{"compound": "tetragonal Li1 Na2 Se4 V1", "space_group": "I-42m, No. 121", "method": "PET-OMat-S+D3(BJ) (machine-learned potential)", "atomic volume [Å³/atom]": 24.0}
{"compound": "Cd3Zn8", "space_group": "C2/m", "system": "on the lattice of Au3Zn8", "method": "WC", "average DOS within approximately ±0.4 eV of the Fermi level [states/eV per atom]": 0.288}
{"compound": "τ-MnAl", "method": "r2SCAN-L", "formation enthalpy [eV per atom]": -0.38, "lab value": "MnAl (phase not stated): formation enthalpy -43.4 kJ/mol"}
{"compound": "monoclinic S1 Se2", "space_group": "P21, No. 4", "system": "biaxially strained by -3.6% in the (001) plane", "method": "HSE06+D3", "a [Å]": 4.220, "b-axis length [Å]": 8.375, "c-axis lattice parameter [Å]": 4.718, "density [g/cm³]": 3.784, "mean nearest-neighbour distance [Å]": 2.202, "d_min(Se–first shell) [Å]": 2.200}
{"compound": "tetragonal Cu1 Fe2 Ru9", "space_group": "P4/mmm, No. 123", "system": "biaxially strained by +1.5% in the (001) plane", "method": "GGA-PBEsol", "a [Å]": 3.760, "c-axis lattice parameter [Å]": 10.99, "density [g/cm³]": 11.60, "mean nearest-neighbour distance [Å]": 2.594, "d_min(Ru–first shell) [Å]": 2.566, "d_max from Ru to its first coordination shell [Å]": 2.664}
{"compound": "monoclinic Co4 Sb3 Sc8 Sn1", "space_group": "Cm, No. 8", "method": "PET-OMat-S (machine-learned potential)", "formation enthalpy [eV per atom]": -0.57}
{"compound": "cubic Al1 Au2 Mg1", "space_group": "Fm-3m, No. 225", "method": "GGA-PBEsol", "atomic volume [Å³/atom]": 16.6}
{"compound": "trigonal Al5 Ga1 P6", "space_group": "P31m, No. 157", "system": "+1% uniaxial deformation along [11-20]", "method": "GGA-PBEsol", "remark": "without LO-TO splitting", "highest Γ-point phonon frequency [cm-1]": 431}
{"compound": "Ta3N5", "space_group": "Cmcm", "system": "-3% uniaxial strain along [100]", "method": "GGA-PBEsol", "remark": "doubtful", "orientationally averaged effective hole mass (harmonic average) [m_0]": 0.501}
{"compound": "monoclinic F5 Pb1 Sb1", "space_group": "Cc, No. 9", "method": "rev-vdW-DF2", "formation enthalpy [eV per atom]": -2.41}
{"compound": "rhombohedral Al4 Cd1 P4 Te1", "space_group": "R3m, No. 160", "method": "PET-OMat-S (machine-learned potential)", "B_0 [GPa]": 69}
{"compound": "YSc2InN", "space_group": "P4/mmm", "method": "MACE-MPA-0 (machine-learned potential)", "formation enthalpy [eV per atom]": -1.09}
{"compound": "TiCo4Ni3", "space_group": "I4/mmm", "system": "at 9 GPa", "method": "GGA-PBEsol", "a [Å]": 3.977, "c-axis lattice parameter [Å]": 10.60, "density [g/cm³]": 9.112, "mean nearest-neighbour distance [Å]": 2.345, "average Ni-site bond length (14 nearest neighbors) [Å]": 2.539}
{"compound": "orthorhombic As4 Ba1 Ca1 Cd4", "space_group": "Cmmm, No. 65", "method": "AK13", "strong optical absorption onset E_onset at 10 μm⁻¹ [eV]": 1.870, "589 nm reflectivity [%]": 42.73, "n(589 nm)": 4.529, "optical constant k at λ = 589 nm": 1.031, "n(193 nm)": 1.056, "optical constant k at λ = 193 nm": 2.140}
{"compound": "tetragonal Al5 Co1 Ni4", "space_group": "P4/mmm, No. 123", "method": "PET-OMat-S (machine-learned potential)", "shear modulus (VRH average) [GPa]": 74.20, "Young's modulus (Voigt–Reuss–Hill average) [GPa]": 192.8, "C11 [GPa]": 208.8, "C12 [GPa]": 133.1, "C13 [GPa]": 139.0, "C33 [GPa]": 202.9}
{"compound": "monoclinic Al4 Ba1 O8 Pb1", "space_group": "Pm, No. 6", "method": "r²SCAN", "remark": "doubtful", "orientationally averaged effective hole mass (harmonic average) [m_0]": 1.698}